Within PBE+D3(BJ), Ga₃PAs₂ in P3m1 is found to have a calculated smallest direct gap of 0.885 eV.
Mg₅Hg₂SeTe₆ in Imm2 was studied in DFT-HSE06, where its calculated smallest direct gap equals 1.985 eV.
Within DFT (LDA), LiNbO3-type MgSiO₃ (uniaxial [0001] strain of +1.5%) is found to have a calculated smallest direct gap of 4.916 eV. In experiments on unstrained MgSiO3 (enstatite, Pbca), the band gap is 8.8 eV (300 K, normal-incidence specular reflectance).
α-GeTe in R3m (under biaxial strain of +1.6% in the (0001) plane) was studied in HSE06@PBE, where its calculated smallest direct gap equals 0.779 eV.
Mg₂PCl in R3m (under biaxial strain of -2.4% in the (0001) plane) was studied in HSE06@PBE, where its calculated smallest direct gap equals 0.970 eV.
Ba₂ZrTiO₆ in Pmm2 was studied in DFT-HSE06, where its calculated smallest direct gap equals 4.270 eV.
WCrO6 in P21/m (+2% biaxial strain in the (001) plane) was studied in DFT (LDA), where its calculated smallest direct gap equals 1.511 eV.
InAlSb₂ in P3m1 ([11-20]–[0001] shear strain: +1.8%) was studied in HSE06@PBE, where its calculated smallest direct gap equals 1.074 eV.